We ran scalar-relativistic MP2 on the isolated neutral Ni–Mo diatomic system (lowest electronic state found, relative to the separate atoms) (remark: not checked against measurements) and found that its potential energy of interaction with the atoms 0.3 Å apart is 7609.4 eV, its potential energy of interaction with the atoms 0.35 Å apart is 5103.1 eV, its potential energy of interaction with the atoms 0.4 Å apart is 3549.8 eV, its potential energy of interaction with the atoms 0.45 Å apart is 2526.6 eV, its potential energy of interaction with the atoms 0.5 Å apart is 1849.2 eV and its potential energy of interaction with the atoms 0.6 Å apart is 1013.1 eV.